Simulation summary

1. tetragonal WSi2 (space group I4/mmm), free-standing wire, 0.8 nm across and running along [100],, W4Si8 per period, 12 atoms in total: PBEsol on rescaled r²SCAN geometries (remark: this method missed its lab check on elements' work functions) workfunction ϕ 4.62 eV
2. CHCHCHCH(CH)O adsorbed on Mo(111): rev-vdW-DF2 Bader charge on the adsorbate (net) -2.28 e, change in work function due to adsorption of one adsorbate per 1.2 nm² -0.20 eV, highest harmonic wavenumber of the adsorbate 2977 1/cm
3. Mn at the coincidence-site interface formed by joining Cu(111) to Ti(0001), solute coverage 1 atom per 0.66 nm², 4:3 coincidence cell, 30° rotation, Ti strained -0.6% and -0.6%: RPBE (remark: the same calculation in r2SCAN missed its lab check; an idealized interface, with no sites tried inside the Ti; the conductor would break within itself first) ΔW_sep per solute atom (Rice-Wang), solute on the Ti fracture surface, negative for embrittlement 0.47 eV
4. surface Si vacancy on B20-RhSi(100) with Rh/Si termination, bulk-terminated, minimum-surface-energy termination: DFT-r2SCAN (remark: not checked against measurements) Vineyard attempt frequency (along the faster of two perpendicular surface axes) 26 THz, magnitude of the saddle's imaginary frequency (along the faster of two perpendicular surface axes) 2.7 THz
5. tetragonal (P42/nmc) ZrO2, clamped to the polar phase's (101) plane at +3% biaxial strain, in its own lowest orientation: DFT-PBEsol (remark: the same calculation in r2SCAN+rVV10 missed its lab check; the tetragonal cell is distorted, and is tetragonal only on average) average low-frequency dielectric constant at constant strain 29.4, static relative permittivity perpendicular to the film plane, strain held fixed, 4-fold axis inclined about 45° to the normal 25.9, smallest eigenvalue of the static εr tensor at zero strain change 20.3, intermediate principal static dielectric constant (strain-clamped) 32.5, highest principal static relative permittivity at constant strain 35.3
6. the gas-phase dissociative electron attachment e⁻ + AsOF → AsF + O⁻: B2GP-PLYP-D3(BJ)//ωB97X-D3(BJ) (remark: not checked against measurements) thermochemical threshold at 0 K 4.14 eV
7. CH3N(CH3)NH* → N(CH3)2* + NH* on the N-terminated ε-TaN(10-11) surface: RPBE//rev-vdW-DF2 energy barrier for the surface reaction from the adsorbed initial state 0.04 eV
8. H atom adsorbed on Rh(111) at a SiCl precoverage of 7.0 nm⁻², 1.01 nm² surface supercell: rev-vdW-DF2 Bader charge on the adsorbate (net) -0.12 e, adsorption-induced work function change -0.08 eV, highest harmonic wavenumber of the adsorbate 1216 1/cm
9. a parallel bilayer of WSe2 sliding from AbA BcB to AbA CaC stacking, at -2% biaxial strain, sites lettered from the bottom, anions in capitals: DFT (LDA) (remark: the same calculation in r2SCAN+rVV10 missed its lab check) domain wall width w_shear (FK model) 4.26 nm
10. hydrogen interstitial (H_i) in a-In-Ga-Zn-O with In:Ga:Zn = 10:1:1, 177-atom model no. 2: HISS (remark: a learned potential made the glass; not checked against measurements) charge transition level ε(+1/-1) below the CBM using the lowest-energy site of each charge state (-1 state restricted to the hydride) -0.89 eV, energy separation EC − ET for the +1/-1 transition between the lowest-energy sites of the two charge states -0.89 eV
11. tetragonal MoSi2 (space group I4/mmm), free-standing (110) slab, 1.36 nm thick,, at 300 K, for charge transport in the [1-1-1] direction in a slab of 6 atomic planes: PBEsol + non-self-consistent spin-orbit coupling on rescaled r²SCAN geometries (remark: not checked against measurements) ballistic Landauer conductance per unit width at μ − EF = -0.2 eV 6.08 G₀/nm, ballistic Landauer conductance per unit width at μ − EF = -0.1 eV 5.23 G₀/nm, ballistic Landauer conductance per unit width at μ − EF = +0.1 eV 6.26 G₀/nm, ballistic Landauer conductance per unit width at μ − EF = +0.2 eV 6.42 G₀/nm
12. amorphous InGaZnO4 with a low mass density of 5.24 g cm⁻³, In atom (neighbours O at 2.05, 2.08, 2.08 and 2.21 Å; nearest metal Ga at 3.08 Å; 2.44 Å from the defect) at an O vacancy (charge +1; the missing O was bonded to 2 In and 1 Ga; nearest metals Ga at 1.8 Å, In at 2.3 Å, In at 2.4 Å, Ga at 3.2 Å and In at 3.4 Å): DFT-r2SCAN (remark: a learned potential made the glass; this form is never the stable one in HSE06) s-orbital spin population in the atom's PAW sphere 0.005 electrons, on-site p spin magnetisation within the PAW radius 0.002 electrons, local d spin magnetization in the PAW sphere 0.003 electrons
13. a 3-atom Ru cluster on bare rutile TiO2(110), unreacted with the surface: r²SCAN+rVV10 (remark: this method missed its lab check; depends on the slab's thickness) energy of the heaped or upright form less the flat-lying form 0.38 eV
14. gas-phase reaction CH3C(CH3)C(CH3)CH3 → CH3C(CH3)CCH3 + CH3: a collision-limit estimate on PBE0-D3(BJ) with Lindemann falloff (remark: not checked against measurements) log₁₀ kub (s⁻¹), upper bound at T = 300 °C and p(N2) = 100 Pa -16.3
15. Pt (space group Fm-3m), Ag on Pt's site: RPBE (remark: the same calculation in PBEsol missed its lab check) relaxation volume 1.6 Å³, dE_f/dε for biaxial strain in the (111) plane, tension positive -17 meV/%, formation energy change per unit tensile strain under [100] uniaxial stress -4 meV/%
16. O2 adsorbed on Si-terminated C49-TiSi2(021) (axes a < c < b): detailed balance with unit sticking on rev-vdW-DF2 (remark: this method missed its lab check on binding energies; some starts fell apart, so it may be short-lived) log10 of the desorption rate constant in s⁻¹ at 200 °C -12.9, log10 of the desorption rate constant in s⁻¹ at 300 °C -7.8, log10 of the desorption rate constant in s⁻¹ at 400 °C -4.3